First-principles data

When the (11-23) surface plane of Co2NbAl (P63/mmc) is calculated with r2SCAN, the surface energy is 2.7 J m⁻².
We ran r2SCAN on the (11-20) surface plane of Ti2TaO2N (P-6m2) and found that its surface energy is 2.1 J m⁻².